Compound  Space group  Case  Theory  Result
ZnGa2ZrN4  #156  -  r²SCAN  high-frequency dielectric constant ε_∞ (r2SCAN) 6.77
UCoC2  #129  -  r²SCAN  maximum local magnetic moment 1.01 Bohr magnetons; μ_0M 0.00 T; modulus of the electron spin polarization P(E_F) 0.00 %; energy by which FM order is favored over the best competing order -39 meV per magnetic atom
Sr2Dy2CuAuTe3Se3  P21/m  temperature: 300  r²SCAN+rVV10  r2SCAN Boltzmann-transport lattice thermal conductivity κ_l along the best-conducting direction at 300 K 0.84 W/m-K; κ_L (avg., isotopically pure, 300 K, r2SCAN-BTE) 0.59 W/m-K; Γ_4ph/Γ_total of heat-carrying phonons at 300 K (r2SCAN, BTE) 20.0 %; phonon mean free path at 50% cumulative lattice thermal conductivity at 300 K (BTE, r2SCAN) 4.2 nm; phononic thermal conductivity κ_ph parallel to the crystallographic a axis at 300 K from the BTE at the r2SCAN level 0.54 W/m-K; b-axis lattice thermal conductivity at 300 K from the Boltzmann transport equation with r2SCAN 0.84 W/m-K
CsRbTlAsTe3  P213  (100) surface  r²SCAN+rVV10  ionization potential 4.26 eV
Ni2ZnIn  #225  spin-orbit: if heavy  anisotropic Eliashberg theory in r²SCAN  anisotropic Migdal–Eliashberg critical temperature T_c (r²SCAN, SOC-corrected where applicable) 0.3 K
SmPd5Ag4  #123  -  r²SCAN  resistivity ρ at 300 K 8.5 μΩ·cm
LiVCl6  R-3  -  DD-RSH-CAM  theoretical E_g^dir − E_g (DD-RSH-CAM) 0.03 eV
TlSbSiO5  #148  -  HSE06  theoretical band gap 3.36 eV
Ga2GeAs2  #160  -  r²SCAN+rVV10  theoretical minimum direct energy gap 0.85 eV
KSr3Hf2Nb2O12  #115  -  r²SCAN  volume per atom 13.5 Å^3/atom
Ag3TaSe4  #215  -  r²SCANh  volume per atom 30.5 Å^3/atom
W3O8  Cmmm  -  r²SCAN+U  B_0 189 GPa
Zr3Al2  #136  -  linear response in PBEsol  electron-phonon coupling parameter λ_el-ph 1.02
K3BaHf2W2O12  P-4m2  -  r²SCAN  B_0 190 GPa
KNaCuAsO4  I-4  -  an optimally tuned hybrid (PBE-based, with a spin-orbit correction)  theoretical smallest vertical gap minus fundamental gap at the optimally tuned hybrid level 0.16 eV
thallium(III) fluoride  #167  -  r²SCAN  total magnetic moment per atom 0.00 μB per atom